crystal & space group & system & functional & remark & surface formation energy [J/m²] \\
\hline
ordered Sn₀.₁Si₀.₉(150) surface & Cc & - & r²SCAN & may be polar & 1.5 \\
Al1 Ba1 Hf1 La1 O6(100) surface & F4̄3m & - & r²SCAN & may be polar & 1.4 \\
Ag16 Au1 O48 Ta15(011̄2) surface & R3̄ & - & r²SCAN & may be polar & 1.1 \\
Ca1 Mo2 O12 P2 Si1(100) surface & C2/c & - & r2SCAN+rVV10 & may be polar & 1.2 \\
Be2OS & I-42d & (102) surface & r²SCAN & - & 0.6 \\
Al4 Ba1 La4 Li10 O20 Si1(001) surface & Cm & - & r²SCAN & may be polar & 1.3 \\
CuMgZnTe3 & P-1 & (014) surface & r2SCAN+rVV10 & - & 0.3 \\
ordered Mg₀.₅Cd₀.₅As₂(010) surface & F222 & - & r²SCAN & - & 0.6 \\
Ba7 Bi2 Te4(21̄0) surface & P1 & - & r2SCAN+rVV10 & - & 0.5 \\
Co2 In1 Zr1(331) surface & Fm3̄m & - & r²SCAN & - & 2.1 \\
Cu1 Ga1 Te4 Zn2(102) surface & I4̄2m & - & r²SCAN & - & 0.4 \\
Cs3 P1 S4(011) surface & Pnma & - & r²SCAN & - & 0.2 \\
CuAl2PN4 & I-4 & (123) surface & r²SCAN & may be polar & 2.5 \\
Cu3 O4(001) surface & C2/c & - & r2SCAN+U+rVV10 & - & 0.5 \\
Ag1 In1 S2 Se2 Sn1(211) surface & Imma & - & r²SCAN & - & 0.4 \\
B1 O6 Tm3(111) surface & Cmc2₁ & - & r²SCAN & - & 1.2 \\